DFT results

MACE-MPA-0 (machine-learned potential) gives Y3NiAg2 (P4/mmm) (remark: without LO-TO splitting) a highest optical phonon frequency at Γ of 144 cm^-1.
SevenNet-l3i5 (machine-learned potential) predicts that BaNbO3 (No. 194) (remark: without LO-TO splitting) has a highest optical phonon frequency at Γ of 608 cm^-1.